Simulation summary

| Compound | Symmetry | System | Theory | Remark | Result | measured |
|---|---|---|---|---|---|---|
| cubic VIrSi | No. 216 | - | r²SCAN | - | bulk modulus K 219 GPa | - |
| triclinic Ag23PbHgO4(PO4)7(100) | No. 1 | - | r²SCAN | may be polar | γ_surf 0.51 J m-2 | - |
| orthorhombic MgAl2Te4(010) | No. 39 | - | r2SCAN+rVV10 | - | γ_surf 0.53 J m-2 | - |
| orthorhombic calcium indium sulfide | No. 66 | Cd_In defect | the study of a defect (r2SCAN+rVV10, along one configuration coordinate) | - | acceptor emission bandwidth at RT 0.41 eV; defect electron-phonon coupling strength (Huang-Rhys S) 26.2 | - |
| trigonal hafnium disulphide | No. 164 | P_S defect | the study of a defect (r2SCAN+rVV10, against HSE06's band edges) | - | defect formation energy at mid-gap under the most favorable growth conditions 1.65 eV | - |
| MgZnO2 | Pmc21 | - | r²SCAN | - | calculated band gap 2.66 eV | Mg0.5Zn0.5O (alloy): band gap = 4.5 eV (film) |
| trigonal zinc(II) selenide | No. 164 | - | HSE06 | - | calculated direct band gap 2.92 eV | ZnSe (F-43m): band gap = 2.6 eV (300 K) |
| Ge3I4Br2 | C2/m | - | evGW0 from r2SCAN | - | minimum vertical QP gap in eigenvalue-only self-consistent GW with fixed W (evGW0) 3.08 eV | - |
| rhombohedral CsLa7Al4Si4As2Te2 | No. 166 | - | r2SCAN+rVV10 | - | total magnetic moment per atom 0.00 μB/atom | - |
| Na8As2S | C2/m | - | r2SCAN+rVV10 | - | mean atomic volume 23.4 A^3/atom | - |
| trigonal Ba2Gd5Sb3Te4 | No. 156 | - | r²SCAN | - | bulk modulus K 51 GPa | - |
| monoclinic copper chromate | No. 11 | - | HSE06 | - | calculated band gap 2.80 eV | - |
| monoclinic NaAu(SO4)2 | No. 14 | - | derived from HSE06, and from the study of self-trapping (r2SCAN, with the carrier's self-interaction removed) | - | calculated E_g − STH level depth 1.92 eV | - |
| monoclinic Ag2HgSnSe3S | No. 8 | - | r2SCAN+rVV10 | - | D_calc 6.27 g/cm³; energy relative to competing phases 24 meV/atom; cohesive energy 2.98 eV/atom | - |
| triclinic NaMg3Ti7SiO16 | No. 1 | - | r2SCAN+U | - | modulus of rigidity 67 GPa; tensile modulus 176 GPa | - |
| tetragonal Ag2MgSnSe4 | No. 121 | - | r2SCAN+rVV10 | - | total magnetic moment per atom 0.00 μB/atom | - |
| orthorhombic CsAg2VSe3S | No. 40 | - | r²SCAN | - | D_calc 4.64 g/cm³; energy relative to competing phases 2 meV/atom; cohesive energy 3.47 eV/atom | - |
| monoclinic Ac2MgHfS6 | No. 14 | - | r2SCAN+rVV10 | - | total magnetic moment per atom 0.00 μB/atom | - |
| Mn2Co5Ir13 | R3m | - | r²SCAN | - | max. atomic moment 3.43 μB; net magnetization 0.03 T; Fermi-level spin polarization magnitude 10 %; lowest energy among non-FM spin configurations, referenced to FM -43 meV per magnetic atom | - |
| Sr3WO6 | P21/c | - | HSE06 | - | calculated band gap 4.60 eV | - |
| tetragonal germanium(IV) sulfide(110) | No. 122 | - | r²SCAN | - | valence band maximum below the vacuum level 6.70 eV | - |
| hexagonal Ni3Ga2Sn | No. 187 | - | r²SCAN | - | modulus of rigidity 67 GPa; tensile modulus 174 GPa | - |
| cubic V2MoRu(110) | No. 225 | - | r2SCAN+rVV10 | - | work function Φ 4.77 eV | - |
| monoclinic MoO(PO4) | No. 9 | - | r2SCAN+U | - | total magnetic moment per atom 0.00 μB/atom | - |